First-principles data

PBEsol predicts that a substitutional vanadium impurity at the W site (site 5 of 5) in CuIr$_{5}$MoW$_{5}$ (Pm, no. 6) (1 in 10) has a density of states within about 0.4 eV of the Fermi energy of 0.629 states/eV per atom.